When cinnabar HgTe (P3121) is calculated with GGA-PBE, the calculated widest gap near the Fermi level is 0.411 eV and the calculated gap between filled and empty levels is 0.411 eV. In experiments on HgTe (phase not stated), the band gap is 0.0 eV (zero-gap material).

We ran LDA on the (10-10) facet of wurtzite AlN (P6_3mc, no. 186) (13.5 Å thick film) and found that its ionization potential is 5.91 eV. Experimentally, AlN (P63mc) has an ionisation energy of 9.5 eV (air-exposed epitaxial film, unchanged after sputter and anneal, synchrotron ARUPS).

When a (110)-oriented slab of InAs (≈9 Å thick, As → Sb substitution at the outermost As sites) is calculated with HSE06@PBE, the ionization potential is 4.74 eV.

We ran GGA-PBEsol on a sheet of VOBr and found that its work function is 4.93 eV.